First-principles data

crystal, space group, case, theory, remark, result
α-cristobalite SiO2(101) with 4.9 single silanols per nm², -, "etch step (*O)3Ge(OH) + HCl(g) → (*O)3GeCl + H2O(g) (HCl replacing OH; Ge in place of the reacting Si atom), 1.63 nm² cell", transition-state theory on HSE06-D3(BJ)//r2SCAN+rVV10 with a ωB97M-V cluster correction, r2SCAN+rVV10 missed its lab check on barriers, log10(r/s⁻¹) for barrier crossing per vacant site from the gas at 1 Torr and 25 °C -3.3; log10(r/s⁻¹) for barrier crossing per vacant site from the gas at 1 Torr and 250 °C -1.0; log10(r/s⁻¹) for barrier crossing per vacant site from the gas at 1 Torr and 600 °C 0.2; base-10 logarithm of the first-order rate constant in s⁻¹ for reaction of the adsorbed reactant at 25 °C 1.7; base-10 logarithm of the first-order rate constant in s⁻¹ for reaction of the adsorbed reactant at 250 °C 6.1; base-10 logarithm of the first-order rate constant in s⁻¹ for reaction of the adsorbed reactant at 600 °C 8.5
regular O atom near the a-HfO2/a-InGa3Zn2O8 interface, -, "2.5 Å into the amorphous InGa3Zn2O8 from interface 1, total charge +1, reaction: O-H → H on another O, sought towards the channel's middle", HISS + transition-state theory with a kT/h prefactor, one path at one site in one model; not checked against measurements, "log₁₀ of the forward reaction rate (s⁻¹) including zero-point energy at 125 °C 8.0; log₁₀ of the forward reaction rate (s⁻¹) including zero-point energy at 400 °C 10.3; log10 of the reverse-reaction rate per second with zero-point vibrational energy correction, 125 °C -3.1; log10 of the reverse-reaction rate per second with zero-point vibrational energy correction, 400 °C 3.7"
one Se atom on free-standing monolayer h-BN with a divacancy, -, -, r2SCAN+rVV10, "bonds of the sheet break open; only between two bound sites, not for getting free; leaving the opening costs more", zero-point correction to the barrier to pass through the sheet from where it lands 0.00 eV
abstraction reaction WCl6 + SiH3 → WCl5 + SiH3Cl in the gas phase, -, -, ωB97X-D3(BJ), -, "length of the first reactant's tungsten–chlorine bond undergoing reaction 2.27 angstrom; Mayer bond order of the first reactant's reacting tungsten–chlorine bond 1.17; q(W) (Hirshfeld, reactant 1) 0.57 e"
"Cu2O(100) with bridging OH at an areal density of 5.6/nm², standing in for copper's native oxide", -, "reaction RuCp2 → Ru(C5H5)* + C5H5* (RuCp2 = bis(cyclopentadienyl)ruthenium), slab cell with a surface area of 1.43 nm²", r2SCAN+rVV10, this method missed its lab check on barriers, reaction barrier from the adsorbed state 2.68 eV; ETS relative to the separated reactants 1.78 eV
zincblende GaP, -, "phosphorus monovacancy (V_P), defect charge +1, concentration 1e20 cm⁻³, carrier-phonon scattering not included", r2SCAN + T-matrix and Boltzmann transport, "this method missed its lab check on dopants that give free carriers; the defect's scattering is probably a little low; a lower structure may have been missed; this charge state may not be the stable one; rough, as an atom is too loosely held to be harmonic", relative reduction in κph (300 K) 79 %; excess thermal resistivity at 300 K 36 m K/kW
amorphous In-Ga-Zn-O (In:Ga:Zn = 1:1:2), -, "O atom (of a hydroxyl; neighbours Ga at 1.89 Å (which has 4 O), Zn at 2.16 Å (3 O), In at 2.50 Å (6 O); H at 0.966 Å; 0.97 Å from the defect) at interstitial H (charge -1; as a hydroxyl; nearest metals Ga at 2.5 Å, Zn at 2.8 Å, In at 2.9 Å, Ga at 3.0 Å and Zn at 3.3 Å)", LAK on r2SCAN geometries, "such values missed their lab check; a learned potential made the glass; metals trap two of the electrons, and in HSE06 such forms are almost never as stable as charge +1; includes a lasting rearrangement of the glass", oxygen-17 quadrupolar coupling C_Q -6.87 MHz; electric field gradient asymmetry parameter 0.74
Al, Fm-3m, "exchange of a solute Ge atom with a neighboring Al vacancy, 2.83 Å hop along (0, 0.5, 0.5) in fractional coordinates", PBEsol + a wind-force scattering model, the same calculation in r2SCAN missed its lab check, "electromigration wind-force coefficient K, Z*_wind × ρ, with j parallel to the jump vector (negative = force in the direction of electron flow) -292 micro-ohm cm"
perovskite CaTiO3, -, "(001) film clamped to the lattice of LaNiO3, space group P21/m", PBEsol, not checked against measurements; its symmetry isn't settled, energy cost of straining the stress-free cell 0.3 meV per formula unit; mean of the two in-plane principal stresses (tension taken as positive) -0.6 GPa; in-plane biaxial strain (tensile positive) -0.21 %
Ga-Zn-O in the amorphous phase (Ga:Zn at. ratio 1:5), -, "O atom (bonded to 1 Ga and 3 Zn; 3.68 Å from the defect) at interstitial H (charge +1; as a hydroxyl; nearest metals Zn at 2.4 Å, Zn at 2.4 Å, Zn at 2.6 Å, Zn at 2.8 Å and Zn at 2.8 Å)", r²SCAN, such values missed their lab check; a learned potential made the glass; includes a lasting rearrangement of the glass, oxygen-17 quadrupolar coupling C_Q 3.25 MHz; electric field gradient asymmetry parameter 0.29
the intermediate in the aqueous cleavage of the Hf-N bond of Hf(OH)3-NHHf(OH)3 (a cluster model of the oxidised surface of a nitride of Hf) by F⁻, -, "3 further explicit waters, etchant at 1 mol/L, a path on which the metal first binds the new group; at this point: with the bond whole and a new group other than water on the metal", ωB97M-V/SMD//B3LYP-D4, -, Hf–N(leaving group) Wiberg bond index 0.45; partial charge on the central Hf from IAO population analysis 1.73 e; q_IAO(leaving N) -1.00 e; Wiberg bond index of the newly formed Hf–F bond 0.60
single Ga atom on freestanding pristine monolayer 1T-HfSe2, -, saddle-point geometry for through-sheet diffusion, r2SCAN+rVV10, the spin state depends on the k-mesh, atomic moment of gallium by Hirshfeld analysis 0.00 μ_B; total magnetic moment 1 μ_B
gaseous GeF4(OMe2)⁻, -, "doublet, in loosely held pieces, anion of: (dimethyl ether)tetrafluorogermanium", ωB97X-D3(BJ), -, shortest Ge–F distance 1.773 angstrom; distance between the germanium and oxygen atoms 4.836 angstrom
one Rh atom on free-standing pristine monolayer 1T-PtS2, -, -, HSE06+rVV10 on r2SCAN+rVV10 geometries, the same calculation in r2SCAN+rVV10 missed its lab check, "binding strength at the deepest site, measured from the isolated atom (positive if bound) 2.28 eV"
In-Zn-O in the amorphous phase (In:Zn at. ratio 1:1), -, "O atom (bonded to 2 In and 2 Zn at 2.02 to 2.18 Å), defect-free, melt-quenched sample 4", LAK on r2SCAN geometries, such values missed their lab check; a learned potential made the glass, oxygen-17 quadrupolar coupling C_Q -2.17 MHz
TaAs, I41md, "freestanding NW (wire axis ∥ [110], D = 0.43 nm), Ta2As2 per period, 4 atoms in total", PBEsol on rescaled r2SCAN geometries, not checked against measurements, energy per atom relative to the bulk crystal at 0 K 1.990 eV per atom; excess energy per unit nominal surface area at 0 K 1.98 J/m²
gaseous AsI2, -, name: arsenic diiodide, ωB97M-V//ωB97X-D3(BJ), "not checked against measurements; probably a little low, as the bonds to iodine come out too short", vertical electron affinity 1.94 eV
gaseous GaH(AsH3), -, name: (arsine)hydridogallium, ωB97M-V without VV10//ωB97X-D3(BJ), not checked against measurements, static electronic polarizability (αxx + αyy + αzz)/3 11.9 Å^3
InTaS2, P63/mmc, r2SCAN structure, PBEsol + Boltzmann transport with a constant mean free path, "not checked against measurements; without dispersion, so weakly bound layers or chains may lie too far apart", "transverse orbital magnetoresistance Δρ/ρ at Bλ = 100 T nm (averaged over three axes) 1.7 %; transverse orbital magnetoresistance Δρ/ρ at Bλ = 1000 T nm (averaged over three axes) 34 %; longitudinal orbital magnetoresistance Δρ/ρ at Bℓ = 100 T nm, averaged over three axes 0.51 %; longitudinal orbital magnetoresistance Δρ/ρ at Bℓ = 1000 T nm, averaged over three axes 8.6 %"
zincblende SiC, -, "substitutional Fe impurity at the Si site, q = -1, 2S = 5, no scattering by free electrons or holes", PBEsol (partly with r2SCAN force constants) + T-matrix and Boltzmann transport, the same calculation in r2SCAN missed its lab check on dopants that give free carriers; the defect's scattering is probably a little low; leaves out scattering by the defect's spin or reorientation; may not be converged in the phonon mesh, "lattice thermal conductivity at 300 K for a defect concentration of 1 × 10¹⁷ cm⁻³ 482 W/(m K); κL at 300 K with 1 × 10¹⁸ defects/cm³ 470 W/(m K); lattice thermal conductivity κl (300 K, 1e19 defects/cm³) 402 W/(m K); κph (T = 300 K, N_def = 1 × 10²⁰ cm⁻³) 241 W/(m K); phononic thermal conductivity at 300 K with 1 × 10²¹ defects per cubic centimetre 114 W/(m K)"
"HCl adsorbed on fluorinated wurtzite ZnO(0001), with 5.6 bridging F per nm²", -, "coverage 0.92 per nm², reacted: split into Cl (on Zn) and H (on O), 1 Cl-H bond opened", r2SCAN+rVV10, the slab has an unscreened polarization field, "E_ads,nl (nonlocal dispersion part of the adsorption energy) -0.17 eV"
amorphous In-Ga oxide (In:Ga = 3:1), -, "In atom (bonded to 6 O at 2.07 to 2.35 Å), defect-free, quenched sample 4", LAK on r2SCAN geometries, "such values missed their lab check, which had only other elements; a learned potential made the glass", C_Q(¹¹⁵In) 67 MHz
an isolated pair of neutral O and W atoms, -, "lowest electronic state found, head-on collision, by centre-of-mass energy", scalar-relativistic LDA, not checked against measurements, classical turning point at 300 eV 0.673 angstrom; classical turning point at 1000 eV 0.4764 angstrom; classical turning point at 3000 eV 0.3245 angstrom
"Si(100)(2×1) with 0.5 ML NH2 and 0.5 ML H paired on each dimer, with NH2 confined to one side of the row", -, "Br atom (no bond to the surface; accepting 2 H bonds from N) of reacted HBr (split into Br (with no bond to the surface) and H (on N)), coverage = 0.85/nm2", r2SCAN ΔSCF on r2SCAN+rVV10 geometries, "its lab check passed, but had no case like this; other products may be lower", "EB(Br 3d5/2) (adsorbate-free surface E_vac = 0, calibrated to one experimental line) 71.45 eV"
LiNbO3, R3c, "LiNbO3-type, uniaxial strain perpendicular to (11-20), lateral lattice parameters fixed", r²SCAN, -, "bond distance r_Li–O (bond with the largest elongation, ε_tensile = 0%) 2.049 angstrom; bond distance r_Li–O (bond with the largest elongation, ε_tensile = 1.2%) 2.085 angstrom; bond distance r_Li–O (bond with the largest elongation, ε_tensile = 3%) 2.148 angstrom; bond distance r_Li–O (bond with the largest elongation, ε_tensile = 6%) 2.283 angstrom; bond distance r_Li–O (bond with the largest elongation, ε_tensile = 7.5%) 2.439 angstrom; bond distance r_Li–O (bond with the largest elongation, ε_tensile = 8.1%) 2.521 angstrom"
Li2AuBi, F-43m, r2SCAN lattice parameters and atomic positions, LAK, the lattice has imaginary phonons at 295 K in one or more functionals, "ballistic-limit conductance per cross-sectional area, current crossing the (001) plane 0.197 ×10¹⁵ S/m²; ballistic-limit conductance per cross-sectional area, current crossing the (110) plane 0.183 ×10¹⁵ S/m²; ballistic-limit conductance per cross-sectional area, current crossing the (111) plane 0.181 ×10¹⁵ S/m²"
monoclinic ZrO2, -, substitutional Be impurity at the Zr site, r²SCAN, this charge state isn't settled, distance between Be and its nearest neighbor O in the +2 charge state 1.66 angstrom; Be dopant offset from the lattice site at q = +2 0.84 angstrom; distance between Be and its nearest neighbor O in the +1 charge state 1.62 angstrom; Be dopant offset from the lattice site at q = +1 0.97 angstrom
TaNiAs, Pnma, "crystal structure from r2SCAN, cell edges b, a, c in order of increasing length", PBEsol + Boltzmann transport with a constant relaxation time, the same calculation in r2SCAN missed its lab check on Hall coefficients for a constant mean free path; a component's sign depends on the scattering that is assumed, "low-field ordinary Hall constant at 295 K for a field applied along the a direction (positive if hole-like) 15.9 ×10⁻¹⁰ m³/C; ordinary RH at 295 K (H ∥ b, low-field limit, negative if electron-like) 46.2 ×10⁻¹⁰ m³/C; low-field ordinary Hall coeff. (295 K, B ∥ c, n-type negative) -0.906 ×10⁻¹⁰ m³/C; ordinary Hall coefficient R0 in the weak-field limit at 295 K, averaged over directions (negative for electron-like carriers) 20.4 ×10⁻¹⁰ m³/C"
"ZrO2:Sr (Pca2₁, 3.12% cation-site substitution, 1.56% of O sites vacant for charge balance)", -, "(001)-oriented film at 0% epitaxial strain, biaxial, one Zr31SrO63 special quasirandom structure, uniform switching through the Pbcm phase, oxygen ions passing through the cation planes", LDA, not checked against measurements, switching barrier Eb 132.7 meV per formula unit; E_reversed − E_initial (dopants fixed in place) -0.1 meV per formula unit; switched charge density along c divided by two (Ps) 64.6 μC cm⁻²
Ru + Cd system (two neutral atoms in free space), -, "lowest-lying state found, unrestricted orbitals", scalar-relativistic r2SCAN, -, excess of α over β electrons at an interatomic distance of 0.8 Å 2; excess of α over β electrons at an interatomic distance of 0.9 Å 2; excess of α over β electrons at an interatomic distance of 1 Å 2; excess of α over β electrons at an interatomic distance of 1.1 Å 2; excess of α over β electrons at an interatomic distance of 1.3 Å 0.00; excess of α over β electrons at an interatomic distance of 1.4 Å 0.00
gas-phase dissociative electron attachment e⁻ + SiMe3F → SiMe2F⁻ + CH3, -, -, PBE0-D3(BJ)//ωB97X-D3(BJ), not checked against measurements, minimum energy thermochemically required for the reaction at 0 K 2.89 eV
"aqueous Ga(OH)2(H2O)-PH2 + OH⁻ reaction (Ga–P cleavage, GaP cluster model)", -, "with 3 extra water molecules treated explicitly, 1 mol L⁻¹ etchant, via hydrolysis", ωB97M-V/SMD//B3LYP-D4, "this method missed its lab check; the metal has fewer neighbors than in many solids, so may react far more easily than its film; the metal may hold too few waters; ωB97M-V's barriers on metals are below measured ones", Gibbs free energy of activation ΔG‡ at 25 °C for the greatest climb from the reactants or any previously reached minimum 89.1 kJ/mol; base-10 logarithm of the per-bond Eyring rate in s⁻¹ at 25 °C and an etchant concentration of 1 mol L⁻¹ -2.8